C2N2S [Cmce]
functional: r2SCAN+D4
calculated minimum vertical band gap: 4.104 eV

Ca$_{2}$LaYAl$_{4}$Si$_{4}$ [C2/m, no. 12]
functional: MACE-MPA-0 (machine-learned potential)
volume: 22.2 Å³ per atom